Simulation summary

harmonic transition-state theory on RPBE//rev-vdW-DF2 gives the reaction AlI2* + NiCl2* → AlClI2* + NiCl* on the Al-terminated NiAl(100) surface (remark: an adsorbate has partly split) a common logarithm of the rate constant of the forward reaction in s⁻¹ per site, at 200 °C and unit coverages of 6.6, a common logarithm of the rate constant of the forward reaction in s⁻¹ per site, at 300 °C and unit coverages of 7.7 and a common logarithm of the rate constant of the forward reaction in s⁻¹ per site, at 400 °C and unit coverages of 8.4.
harmonic transition-state theory on rev-vdW-DF2 predicts that the surface reaction RhH(CO)4_ads → RhH(CO)3_ads + CO_ads on Rh(111) with a H precoverage of 9.9 × 10¹⁴ atoms/cm² (A = 1.01 nm²) (remark: this method missed its lab check on clean surfaces' barriers; an adsorbed state may be short-lived; it may split as it lands; may be too fast, as any rise to the separated fragments isn't counted) has a log10(k_f/s⁻¹) at 200 °C of 12.4, a log10(k_f/s⁻¹) at 300 °C of 12.5 and a log10(k_f/s⁻¹) at 400 °C of 12.5.